Within r2SCAN+rVV10, Fe₂ScSbS₅ [P1̄] is found to have a magnetic moment of 0.03 μB per atom.
CoMn₂O₅ [Imma] was studied in r2SCAN+U, where its magnetic moment equals 0.38 μB per atom.
AuTaO₄ [P1̄] was studied in r2SCAN, where its magnetic moment equals 0.00 μB per atom.
Within r2SCAN+rVV10, WAsO₄ [P1̄] is found to have a magnetic moment of 0.00 μB per atom.
Within r2SCAN, NiInC [P3m1] is found to have a magnetic moment of 0.00 μB per atom.
A15 triniobium aluminide was studied in PBEsol, where its magnetic moment equals 0.00 μB per atom.
Within r2SCAN, MgNi3P2 [C2/m] is found to have a magnetic moment of 0.00 μB per atom.
Within r2SCAN+rVV10, Th2HfZr3Se6S6 [P1] is found to have a magnetic moment of 0.00 μB per atom.
Within r2SCAN, Fe₂Pd₃Ge₃ [P6₃/mcm] is found to have a magnetic moment of 0.00 μB per atom.
Within r2SCAN+rVV10, CsZr₃F₁₃ [P6₃mc] is found to have a magnetic moment of 0.00 μB per atom.
Within r2SCAN, Cu₂RuWO₆ [R3̄] is found to have a magnetic moment of 0.20 μB per atom.
Within HSE06, Al₃V₃Si₂B₂O₁₆ [P1] is found to have a magnetic moment of 0.08 μB per atom.
Within r2SCAN, CrTaO4F3 [Cc] is found to have a magnetic moment of 0.00 μB per atom.
Within r2SCAN, NbWCo₄ [F4̄3m] is found to have a magnetic moment of 1.25 μB per atom.
SrHfPtAu₂ [P2₁/m] was studied in r2SCAN, where its magnetic moment equals 0.00 μB per atom.
CsNiO₂ [I4̄2d] was studied in HSE06, where its magnetic moment equals 0.00 μB per atom.
Within r2SCAN+U, MnSn₂O₆ [P4₂/mnm] is found to have a magnetic moment of 0.33 μB per atom.
CuMg₁₇(CN₂)₁₈ [C2/m] was studied in r2SCAN, where its magnetic moment equals 0.01 μB per atom.
InAl₃N₄ [Pc] was studied in r2SCAN, where its magnetic moment equals 0.00 μB per atom.
Within r2SCAN, AlZr3N5 [P21/m] is found to have a magnetic moment of 0.00 μB per atom.
Within r2SCAN, In₂NbO₅ [Cc] is found to have a magnetic moment of 0.00 μB per atom.
Within r2SCAN, La₂Be₂GeSi [P6₃mc] is found to have a magnetic moment of 0.21 μB per atom.
Cu₂O(SeO₃) (copper oxyselenite) [P1̄] was studied in r2SCAN+rVV10, where its magnetic moment equals 0.00 μB per atom. Measurements on Cu2O(SeO3) (P213) find a saturation moment per atom of 0.151 μB (single crystal, 5 K, magnetometry).
Au₂RuO₆ [P2₁/m] was studied in r2SCAN, where its magnetic moment equals 0.00 μB per atom.